Computed values

zinc-blende InAs (F-43m), interstitial Pd / DD-RSH-CAM / distance between Pd and its nearest neighbor As in the +1 charge state 2.54 Å / distance between Pd and its nearest neighbor As in the 0 charge state 2.57 Å